DFT results

[r2SCAN] NaLuSiO4 (Pnma): mean phonon frequency (Na) = 213 cm-1, mean phonon frequency (Lu) = 138 cm-1, mean phonon frequency (Si) = 588 cm-1, mean phonon frequency (O) = 481 cm-1
[r2SCAN+U] BaCoTeO5 (C2/c): calculated least direct gap = 1.96 eV, calculated band gap with spin-orbit coupling = 1.91 eV
[r2SCAN+SOC] MgHgSe2 (Cm) (remark: The undoped crystal's own electrons and holes change the coefficient by 10 μV/K or more up to 10¹⁸ per cm³ at 900 K, and the second set's often at heavier doping and lower temperature too. Those values hang on the gap, and on giving electrons and holes the same relaxation time. r2SCAN usually makes a gap too narrow. HSE06 gives these bands a gap of 1.43 eV): undoped Seebeck coefficient (600 K) = -628 μV/K, undoped Seebeck coefficient (900 K) = -429 μV/K
[HSE06+SOC] tetragonal MgCd4Te5 (I-4m2, tetragonal): undoped Seebeck coefficient (a, 900 K) = -568 μV/K, undoped Seebeck coefficient (c, 900 K) = -695 μV/K
[r2SCAN+rVV10 and r2SCAN] tetragonal SrCa4Te5 (I4/mmm, tetragonal): strongest infrared line = 151 cm-1, strongest infrared line's intensity = 1512 km/mol, total infrared intensity = 2466 km/mol, highest polar longitudinal frequency = 222 cm-1
[r2SCAN] CuGa3As2Te2 (P-4m2): band gap's slope at 300 K (by vibrations at a fixed lattice) = -0.14 meV/K, band gap's zero point shift (by vibrations at a fixed lattice) = -18 meV, band gap's shift at 300 K (by vibrations at a fixed lattice) = -49 meV
[r2SCAN] hexagonal TaRu7 (P-6m2, hexagonal), at a temperature of 600 K: frequency below which heat is carried (50%) = 115 cm-1, frequency below which heat is carried (90%) = 192 cm-1
[r2SCAN+SOC] orthorhombic strontium hafnate (Cmcm, orthorhombic), hole carriers: Seebeck coefficient at 900 K (doping 1e+18 per cm³) = 875 μV/K, Seebeck coefficient at 900 K (doping 1e+19 per cm³) = 677 μV/K, Seebeck coefficient at 900 K (doping 1e+20 per cm³) = 479 μV/K, Seebeck coefficient at 900 K (doping 1e+21 per cm³) = 284 μV/K
[r2SCAN+SOC] orthorhombic LuAP (Imma, orthorhombic), CB electrons: Seebeck coefficient at 900 K (doping 1e+18 per cm³) = -598 μV/K, Seebeck coefficient at 900 K (doping 1e+19 per cm³) = -401 μV/K, Seebeck coefficient at 900 K (doping 1e+20 per cm³) = -211 μV/K, Seebeck coefficient at 900 K (doping 1e+21 per cm³) = -71 μV/K
[r2SCAN] Nd4Si2O7Se3 (I41/amd), at 600 K: lattice thermal conductivity (a) = 0.94 W/(m K), lattice thermal conductivity (b) = 0.94 W/(m K), lattice thermal conductivity (c) = 0.70 W/(m K)
[r2SCAN] orthorhombic YAgO3 (Pbcm, orthorhombic): mean phonon frequency (Ag) = 207 cm-1, mean phonon frequency (Y) = 163 cm-1, mean phonon frequency (O) = 417 cm-1
[r2SCAN+SOC] Ca2GeSe3 (Immm), holes: highest power factor over relaxation time (300 K) = 55 ×10¹⁰ W/(m K² s), highest power factor over relaxation time (600 K) = 85 ×10¹⁰ W/(m K² s), highest power factor over relaxation time (900 K) = 96 ×10¹⁰ W/(m K² s)